diffusion of the interstitial N along the coincidence interface of NiAl(110) with two sheets of graphene, supercell with 9:20 surface unit cells, rotation angle 30°, in-plane strains in graphene of 0.8% and -1.2%; RPBE+D4 (remark: the same calculation in r2SCAN missed its lab check; an idealized interface); energy of the defect at the boundary minus that of the same defect in bulk NiAl: -1.62 eV
diffusion of the pair of substitutional P and a vacancy on Ni sites along the Σ5 (310)[001] symmetric tilt grain boundary in CsCl-type NiAl; PBEsol (remark: not checked against measurements); energy of the defect at the boundary minus that of the same defect in bulk NiAl: -2.05 eV